First-principles data

Task: estimate the PET-OMAD-S (machine-learned potential) result for Sc2InGaN4 (R3m) (uniaxial strain ∥ [0001]: +2.4%, transverse dimensions constant).
Answer: energy relative to the unstrained cell 7.191 meV/atom and uniaxial stress, positive in tension 8.698 GPa